DFT results

Within r²SCAN+rVV10, Cs2LiCuCl4 (space group Fddd) is found to have a V/N of 28 Å³/atom.